Calculated properties

* amorphous HfO2 with 6.7 OH per nm², W atom (in Cl5W; bonded to 5 Cl, and to O of the surface) of reacted WCl6 (split into Cl5W (on Hf and O) and Cl (on Hf)), coverage 0.84 per nm²: r²SCAN on r²SCAN+rVV10 geometries (remark: one small patch, and a learned potential made the glass; other products may be lower) Bader charge of W (ground state) 2.60 e
* bare W(110), surface W atom (bonded to H and 10 W, and to Si of the adsorbate; level with the adsorbate-free surface's top heavy atom; one of 2 alike) beside reacted SiH3Cl (split into SiH3 (on W) and Cl (on W)), coverage 0.88 per nm²: r²SCAN on r²SCAN+rVV10 geometries (remark: other products may be lower) Bader charge of W (ground state) 0.13 e, Bader charge of W (with the core hole, counting its charge) -0.51 e, range of the initial-state W 4f7/2 shifts over the like atoms (highest less lowest) 0.07 eV